According to DFT-r2SCAN, La3Pt2In3 (P-62m) has a density of states at the Fermi energy including spin-orbit interaction of 0.66 per eV per atom.
At the DFT-r2SCAN level, CaAu3Sb (calcium gold antimonide) (P2_1/c, #14) shows a NN Au–Sb separation of 2.77 angstrom and a NN Ca–Au separation of 2.98 angstrom.
At the r²SCAN+rVV10 shifted to the HSE06 gap level, KAcTe2 (potassium actinium telluride) (P6_3/mmc, #194) shows a long-wavelength refractive index of 2.35, an ε_∞ of 5.50, an index of refraction at 589 nm of 2.56, a static electronic birefringence of 0.088, an optical birefringence at 589 nm of 0.123 and a threshold energy for direct absorption of 1 per micrometer of 2.84 eV.
According to DFT-r2SCAN, Y2Rh2Ga (Immm) has an orbital-resolved DOS at E_F for Y 4d (eV⁻¹ per Y atom) of 0.49, an orbital-resolved DOS at E_F for Rh 4d (eV⁻¹ per Rh atom) of 0.33, an orbital-resolved DOS at E_F for Ga 4s (eV⁻¹ per Ga atom) of 0.037 and an orbital-resolved DOS at E_F for Ga 4p (eV⁻¹ per Ga atom) of 0.54.
At the DFT-r2SCAN level, Sr2AgGeSi2 (Fmmm, #69) shows an incompressibility of 60 GPa.
At the DFT-r2SCAN level, Sc4IrAg3 (R-3m) shows a reflectivity at 450 nm of 32 %, a reflectivity at 550 nm of 39 %, a reflectivity at 633 nm of 49 % and a reflectivity at 650 nm of 51 %.
According to DFT-r2SCAN, Na2PdRh2Se6 (sodium palladium rhodium selenide) (C2/m, #12) has a number of electrons in occupied 4d states per Pd atom of 8.7, a mean energy of the filled palladium 4d states measured from the valence band edge of -3.72 eV, a number of electrons in occupied 4d states per Rh atom of 7.9, a mean energy of the filled rhodium 4d states measured from the valence band edge of -2.24 eV, a number of electrons in occupied 4p states per Se atom of 4.5 and a mean energy of the filled selenium 4p states measured from the valence band edge of -2.92 eV.
According to DFT-r2SCAN, CaPdAs (calcium palladium arsenide) (I4_1md, #109) (remark: metallic, and in good metals electrons carry most of the heat) has a K/G of 2.77, a longitudinal sound velocity of 4.59 km/s, a transverse sound velocity of 2.27 km/s, an average elastic wave velocity v_m of 2.55 km/s, a Debye temperature θ_D of 273 K and a minimal lattice thermal conductivity (k_min) of 0.66 W m-1 K-1.
At the DFT-r2SCAN level, Y2FeCoAl4 intermetallic (Amm2, #38) shows a volume of 18 Å³ per atom.
At the DFT-r2SCAN level, VWPt2 intermetallic (Cmmm, #65) shows a formation energy per atom of -0.4 eV per atom.
According to DFT-r2SCAN, MgMnB4 (Cmmm) has an interband part of Im ε(ω) at a photon energy of 3 eV of 12 and an interband part of Im ε(ω) at a photon energy of 5 eV of 9.3.
According to DFT-r2SCAN, Mg3PdAg2 intermetallic (P-3m1, #164) has a Re(ε) at 633 nm of -11 and an imaginary part of the relative permittivity at 633 nm of 6.6.
According to DFT-r2SCAN, Y4MnOS6 (P6_3mc, #186) has a slope of E_g versus pressure of -41.4 meV/GPa, a theoretical hydrostatic deformation potential of the gap (dE_g/dlnV) of 3.47 eV, a theoretical hydrostatic deformation potential of the lowest direct gap (dE/d ln V) of 2.86 eV, a d(log moment)/d(log volume) of 0.14 and a bulk modulus −V(∂P/∂V) of 83.9 GPa.
At the DFT-r2SCAN level, LaRhP (lanthanum rhodium phosphide) (P2_13, #198) shows an interband part of Im ε(ω) at a photon energy of 3 eV of 12 and an interband part of Im ε(ω) at a photon energy of 5 eV of 7.5.
According to r²SCAN shifted to the HSE06 gap, iridium trifluoride (R-3c, #167) has an ordinary-ray index of refraction at a wavelength of 589 nm of 2.08 and a n_c(589 nm) of 2.14.
At the r²SCAN+rVV10 level, Ca(N2H4)2(BH4)2 (C2/m, #12) shows a ⟨q_Bader⟩(Ca) of 1.60 e, a ⟨q_Bader⟩(B) of 1.79 e, a ⟨q_Bader⟩(N) of -0.82 e and a ⟨q_Bader⟩(H) of -0.12 e.
At the DFT-r2SCAN level, SrNiAl9 intermetallic (P6_3/mmc, #194) shows a (ρλ)_max (worst transport axis) of 19.0 ×10⁻¹⁶ Ω m².
According to DFT-r2SCAN, SrPt3P (strontium platinum phosphide) (Cmcm, #63) has an orbital-resolved DOS at E_F for Sr 4d (eV⁻¹ per Sr atom) of 0.32, an orbital-resolved DOS at E_F for Pt 5d (eV⁻¹ per Pt atom) of 0.35 and an orbital-resolved DOS at E_F for P 3p (eV⁻¹ per P atom) of 0.42.
At the DFT-r2SCAN level, V2FeB2 (Immm) shows an orbital-resolved DOS at E_F for V 3d (eV⁻¹ per V atom) of 0.65, an orbital-resolved DOS at E_F for Fe 3d (eV⁻¹ per Fe atom) of 0.64 and an orbital-resolved DOS at E_F for B 2p (eV⁻¹ per B atom) of 0.083.
According to DFT-r2SCAN, AgZn4Al5 intermetallic (C2/m, #12) has a NN Zn–Al separation of 2.75 angstrom and a NN Ag–Al separation of 2.78 angstrom.
According to DFT-r2SCAN, the 193Ir Mössbauer spectrum of IrPdZn4 (C2/m) has a chemical isomer shift of Ir relative to iridium metal of -0.58 mm/s.
According to DFT-r2SCAN, MnFeRu2 intermetallic (P4/mmm, #123) has an ω_p of 3.68 eV, a v_F,rms of 3.13 ×10⁵ m/s, an interconnect figure of merit ρλ of 12.6 ×10⁻¹⁶ Ω m², an ω_p,min of 3.50 eV, a highest plasma frequency ω_p in any direction of 4.00 eV and a ρ_0λ along the best axis of 10.8 ×10⁻¹⁶ Ω m².
At the r²SCAN+rVV10 level, ordered InSe0.5S0.5 (P3m1, #156) shows an electron band mass of 0.22 m_0.
At the DFT-r2SCAN level, CrTa3Se6 (P6322) shows a theoretical E_gap of 0.0 eV.